DFT results

| formula | space group | method | result |
|---|---|---|---|
| orthorhombic K4Sr3Bi(CO3)4SF3 | Pmm2 | r2SCAN with spin-orbit coupling | VB-edge spin splitting Δv from r2SCAN 150 meV; linear spin-splitting coefficient at the valence band maximum (r2SCAN) 2.01 eV Å; r2SCAN Rashba fraction of the VBM spin texture 53 %; fraction of the valence-band-edge spin texture along a single axis (r2SCAN) 100 %; r²SCAN-calculated overall uniaxial share of spin polarisation at the valence band edge 100 % |
| trigonal thallium selenite (Tl2SeO3) | P-3 | DD-r2SCANH with spin-orbit coupling | energy by which the lowest direct gap exceeds the band gap with the DD-r2SCANH functional 0.21 eV |
| rhombohedral LiMg4Pd4GeSb3 | R3m | r2SCAN+rVV10 | D_calc 6.58 g cm⁻³; energy relative to the most stable decomposition products 27 meV/atom; cohesion energy 3.63 eV per atom; density of states at the Fermi level 0.37 per eV per atom |
| monoclinic tantalum vanadium oxide (TaVO5) | P2_1/c | r2SCAN+U+rVV10 | heat of formation -2.73 eV per atom |